Simulation summary

At the r2SCAN meta-GGA level, tetragonal RuCoMn6 (space group #123) shows a density of 7.51 g cm⁻³, an energy above the lowest-energy combination of other phases of 29 meV atom⁻¹, a cohesive energy per atom of 3.93 eV/atom and a DOS at EF of 0.42 per eV per atom.
At the r2SCAN meta-GGA level, arsenolite (As4O6) (space group #227) shows a density of 3.72 g cm⁻³, an energy above the lowest-energy combination of other phases of -114 meV atom⁻¹ and a cohesive energy per atom of 4.11 eV/atom. Experimentally, As4O6 (Fd-3m) has a density of 3.87 g/cm³ (arsenolite, 298 K, X-ray density) and a cohesive energy of 4.1007 eV per atom (arsenolite, 0 K).
At the r²SCAN+rVV10 level, Rb2BaCl6 (space group P-1) shows a density of 3.10 g cm⁻³, an energy above the lowest-energy combination of other phases of 39 meV atom⁻¹ and a cohesive energy per atom of 3.36 eV/atom.
According to r²SCAN+U, Ag2Mn2Fe(PO4)3 (space group C2) has a density of 4.81 g cm⁻³ and an energy above the lowest-energy combination of other phases of -9 meV atom⁻¹.
At the r2SCAN meta-GGA level, orthorhombic CuCo3Y4 (space group #25) shows a density of 5.87 g cm⁻³, an energy above the lowest-energy combination of other phases of 54 meV atom⁻¹, a cohesive energy per atom of 4.41 eV/atom and a DOS at EF of 0.56 per eV per atom.
According to r2SCAN meta-GGA, Sc6Fe2In (space group Immm) has a density of 4.36 g cm⁻³, an energy above the lowest-energy combination of other phases of 56 meV atom⁻¹, a cohesive energy per atom of 4.16 eV/atom and a DOS at EF of 0.82 per eV per atom.
At the r2SCAN meta-GGA level, orthorhombic Co2FeB (space group #62) shows a density of 8.05 g cm⁻³, an energy above the lowest-energy combination of other phases of 74 meV atom⁻¹, a cohesive energy per atom of 5.26 eV/atom and a DOS at EF of 0.59 per eV per atom.
At the r²SCAN+U level, rhombohedral SrNi2As2O8 (space group #148) shows a density of 5.11 g cm⁻³ and an energy above the lowest-energy combination of other phases of 5 meV atom⁻¹.